Simulation summary

Al[iPrNC(CH3)NiPr](C₂H₅) on the (110) face of CoAl exposing both Al and Co atoms, iPr-amd: N,N'-diisopropylacetamidinate / rev-vdW-DF2 / longest intra-adsorbate C-N bond length 1.49 Å
Ta((CH3)3CN)(HN(CH3)2)(N(CH3)2)N adsorbed on N-terminated ε-TaN(10-11) / rev-vdW-DF2 / longest intra-adsorbate C-N bond length 1.49 Å
Co(CH3CH(CH3)NC(CH2)NCH(CH3)CH3)(iPr-amd) adsorbed on Si-terminated CoSi2(111), iPr-amd: N,N'-diisopropylacetamidinate / rev-vdW-DF2 / longest intra-adsorbate C-N bond length 1.52 Å / longest intra-adsorbate Co-N bond length 2.13 Å
SiH3OCH(CH2N(CH3)2)(CH3) adsorbed on Ni/Si-terminated NiSi(010) (axes b < a < c) / rev-vdW-DF2 / longest intra-adsorbate C-N bond length 1.51 Å / carbon–oxygen bond length in the adsorbate 1.47 Å / oxygen–silicon bond length in the adsorbate 1.80 Å / longest intra-adsorbate Si-H bond length 1.75 Å